First-principles data

| Compound | Space group | System | Functional | Remark | Result |
|---|---|---|---|---|---|
| Ge4Se3S | P-1 | interstitial C, an ordered alloy | DD-RSH-CAM | a lower state may be missing; a charge may not be stable; this method missed its lab check | transition level above valence band (+2/+1) 0.28 eV; transition level below conduction band (+2/+1) 1.14 eV; transition level above valence band (+1/0) 0.29 eV; transition level below conduction band (+1/0) 1.13 eV |
| gas-phase oxidative addition Mo(CH2CHCH2)Cp(CO) + SiH2Cl2 → Mo(CH2CHCH2)(SiH2Cl)CpCl(CO) | - | - | transition-state theory with Eckart tunneling on r2SCAN-D4//ωB97X-D3(BJ) | the same calculation in ωB97M-V missed its lab check on rates; part of the path wasn't followed, so the barrier may be higher; overstated, as the saddle lies below the reactants; may be far slower at low pressure | log10 of the rate constant in cm³ molecule⁻¹ s⁻¹ (100 °C, high-pressure limit) -13.6; log10 of the rate constant in cm³ molecule⁻¹ s⁻¹ (200 °C, high-pressure limit) -14.1; log10 of the rate constant in cm³ molecule⁻¹ s⁻¹ (300 °C, high-pressure limit) -14.5; log10 of the rate constant in cm³ molecule⁻¹ s⁻¹ (400 °C, high-pressure limit) -14.7 |
| monoclinic WO3 | P21/c | magnesium at an interstitial site (Mg_i), chemical potentials referenced to the elemental phases | rev-vdW-DF2 with HSE06 band edges | a lower state may be missing; not checked against measurements | formation energy with Fermi level in mid gap -5.82 eV; most stable charge with Fermi level in mid gap 2 e |
| a-InGaZnO (In:Ga:Zn = 4:1:1) | - | O atom (neighbours Zn at 1.97 Å (which has 4 O), Zn at 2.06 Å (4 O), In at 2.13 Å (6 O), In at 2.14 Å (6 O)), sample 3, generated by quenching, no defect introduced, smeared by 1 eV, energy axis anchored to the peak position measured for ZnO | r2SCAN with a full core hole | not checked against measurements; a learned potential made the glass | peak cross-section of the O K-edge absorption (1st of 4 peaks) 0.87 Mb; peak cross-section of the O K-edge absorption (2nd of 4 peaks) 0.88 Mb; peak cross-section of the O K-edge absorption (3rd of 4 peaks) 0.72 Mb; peak cross-section of the O K-edge absorption (4th of 4 peaks) 0.35 Mb |
| cubic Rh | Fm-3m | free-standing 0.67 nm thick (110) film, slab of 5 atomic layers, ordered H adlayer (9.8 atoms/nm²) on the top surface | PBEsol on rescaled r2SCAN geometries | not checked against measurements | adsorption energy per H atom (against ½ H2, negative if bound, without zero-point energy) -0.64 eV |
| N2 adsorbed on Si-terminated MnP-type RhSi(011) (axes b < a < c) | - | - | rev-vdW-DF2 | this method missed its lab check | adsorption energy (negative if bound) -0.11 eV; formation energy (against NH3(g) and H2(g)) 1.58 eV |
| gas-phase reaction of CuCl with SiH3 to give atomic copper and SiH3Cl | - | - | r2SCAN-D4//ωB97X-D3(BJ) | the same calculation in ωB97M-V missed its lab check on activation energies; the saddle lies below the separated products | activation enthalpy at 298 K (from separated reactants, doublet path) -92.1 kJ/mol |
| a-W80O20 | - | melt-and-quench method | GGA-PBEsol | a learned potential made the glass | density of states at the Fermi level 0.60 states/(eV atom) |
| 2H-WS2 | P63/mmc | gold at an interstitial site (Au_i) | r2SCAN+rVV10 with HSE06 band edges | a lower state may be missing; a charge may not be stable; such peaks were too low in GaN | emission peak if radiative (hole capture at charge 0) 0.97 eV |
| fifth transition state in the aqueous cleavage of the Si-N bond of Si(NH2)2(OH)-N(SiH3)2 (a cluster model of silicon nitride) by acid hydrolysis with H3O⁺ | - | 3 further explicit waters, etchant at 1 mol/L, associative path; at this point: Si-N breaks | B3LYP-D4/C-PCM | - | Si-N distance (bond to the leaving group) 2.640 Å; magnitude of the imaginary frequency 90 cm-1 |
| atomic O adsorbed on θ-TaN(0001), with a full layer of NH in the places of the next N | - | coverage of 1.12 nm⁻² | r2SCAN+rVV10 | not checked against measurements; the program warned about an electronic state; an idealized termination; a bond of the surface opens | adsorption energy (negative if bound) -5.41 eV; adsorption energy (against half a free O2 molecule) -2.58 eV |
| zincite (ZnO) | - | silicon-for-zinc substitution (Si_Zn), q = +2, w/o free-carrier scattering, directional avg. | r2SCAN + T-matrix and Boltzmann transport | this method missed its lab check on dopants that give free carriers; the defect's scattering is probably a little low | lattice thermal conductivity at 300 K (1e17 defects/cm³) 48.1 W/(m K); lattice thermal conductivity at 300 K (1e18 defects/cm³) 47.8 W/(m K); lattice thermal conductivity at 300 K (1e19 defects/cm³) 45.7 W/(m K); lattice thermal conductivity at 300 K (1e20 defects/cm³) 34.0 W/(m K); lattice thermal conductivity at 300 K (1e21 defects/cm³) 15.1 W/(m K) |